Task: estimate the HISS result for oxygen interstitial defect in amorphous In-Ga-Zn oxide of metal composition In:Ga:Zn = 1:4:1 (O_a–O_b peroxo species when q = 0, r(O_a–Ga) = 1.90 Å, r(O_a–Zn) = 2.00 Å, r(O_b–Ga) = 2.00, 2.18 Å) (remark: a learned potential made the glass; not checked against measurements, and a related check on crystals missed; a single hole may be bound too weakly; one site in one model).
Answer: effective Hubbard correlation energy U of the defect 0.45 eV

Task: estimate the DFT-r2SCAN result for Ru in P63/mmc (sheared along [1-100] on (0001) with all other stress components relaxed to a constant 2 GPa hydrostatic tension, stress and strain in excess of their hydrostatic values).
Answer: interatomic distance of the Ru-Ru neighbours stretched most by the load at 14% strain in shear 2.947 Å and interatomic distance of the Ru-Ru neighbours stretched most by the load at 17.5% strain in shear 3.128 Å

Task: estimate the RPBE//r2SCAN+rVV10 result for the reaction Hf(NH2)4* → Hf vacancy + Hf(NH2)4(g) at a top Hf atom (originally bonded to already come out onto the surface, 6.3 Å from its site, and has 6 F) on fluorinated (-111) facet of m-HfO2 carrying 18.3 F per square nanometre (reconstructed surface, 1.31 nm² cell) (remark: not checked against measurements; the surface has many rebuilt forms, and lower ones may exist; the surface is metastable, as it has a lower form).
Answer: desorption energy (E_des) of the etch product 1.20 eV

Q: What does r2SCAN+rVV10 give for a surface O atom (bonded to H and 3 Ti; donating an H bond to N; level with the adsorbate-free surface's top heavy atom) beside reacted N2O (split into N2 (with no bond to the surface) and O (on Ti)) on O/TiN(111) (1 ML in bulk-continuation N sites, 1/3 of the O present as OH) (at a coverage of 1.08/nm²) (remark: an idealized termination; other products may be lower)?
A: The length of the O–H bond is 0.97 Å, the minimum O–Ti bond length is 2.10 Å, the longest O–Ti bond length is 2.15 Å and the H···N distance of the donated hydrogen bond is 2.05 Å.

Q: What does ωB97M-V/C-PCM//B3LYP-D4 give for the aqueous reaction H2O2 + SiH2(OH)(SbH2) → H2O + SiH2(OH)(OSbH2) (undissociated molecules at 1 mol/L in pure water, no explicit solvent) (remark: checked against only a few measurements)?
A: The Gibbs free energy of reaction at 25 °C is -415.2 kJ mol⁻¹.

Task: estimate the LDA on r2SCAN+rVV10 geometries result for an O vacancy at the 180° domain boundary on the (010) plane in polar Pca2₁ Hf0.5Zr0.5O2 (tetragonal distortion pattern retained, polar layers in registry, alternating cation planes along [001], q = +1, defect at fractional coordinates (0.25, 0.75, 0.25) of the nonpolar parent, 3-coordinate O site, 53 Å² of wall per defect) (remark: not checked against measurements; the wall slides freely from some places; the wall is held partway through a step, so it depends on the defects' spacing; uncorrected for its images' field, which can attract the wall).
Answer: defect binding energy at the domain wall, where positive values favor binding 0.196 eV

Q: What does DFT-r2SCAN give for an In atom (with a share of the trapped electrons; neighbours O at 2.20, 2.22, 2.23 and 2.25 Å; nearest metal In at 2.91 Å; 1.82 Å from the defect) at an O vacancy holding one H (charge -1; as H on metal; the missing O was bonded to 2 In, 1 Ga and 1 Zn; nearest metals In at 1.8 Å, In at 1.9 Å, In at 2.7 Å, In at 3.3 Å and Ga at 3.6 Å) in amorphous 5:1:3 indium-gallium-zinc oxide (remark: a learned potential made the glass; it may ionize in a larger cell; metals trap two of the electrons, and in HSE06 such forms are almost never as stable as charge +1)?
A: The s-electron gain inside the atomic sphere vs. the same atom with no defect is 0.11.

Q: What does ωB97M-V/SMD//B3LYP-D4 with 12 explicit outer waters give for the aqueous ligand substitution [NbOF3(OH)(H2O)]⁻ + HF → [NbOF4(H2O)]⁻ + H2O (remark: not checked against measurements, and ωB97M-V/SMD's mean absolute error on binding constants is 1.8 log units)?
A: The log_10 K (25 °C) is 6.6 and the standard reaction free energy ΔG° at 25 °C is -37.4 kJ mol⁻¹.

Task: estimate the r2SCAN-D4//ωB97X-D3(BJ) result for gaseous Ni(EtCp)F (name: (ethylcyclopentadienyl)fluoronickel) (remark: not checked against measurements; the double hybrid and the other functionals disagree).
Answer: vertical electron affinity 0.87 eV, adiabatic electron affinity 1.06 eV and vertical electron detachment energy of the anion 1.64 eV

Q: What does ωB97M-V//ωB97X-D3(BJ) give for the splitting of a free WO2Br2 molecule into neutral WOBr2 and O fragments (remark: not checked against measurements; a ground state's spin is unsure)?
A: The BDE at 0 K is 6.81 eV.

Task: estimate the CCSD(T)//ωB97X-D3(BJ) result for the SiCl(NH2)⁻ + NH2 channel of dissociative attachment to SiCl(NH2)2 in the gas phase (remark: not checked against measurements).
Answer: thermochemical threshold at 0 K 2.31 eV

Task: estimate the rev-vdW-DF2 result for Al in place of one Ir atom 2.2 Å below the Ir(111) surface (remark: this method missed its lab check on pure metals).
Answer: Al-for-Ir substitution energy vs. solid aluminum and iridium -1.81 eV and energy of the impurity at this site relative to the same kind of site 4.4 Å deep (negative means more stable here) -0.53 eV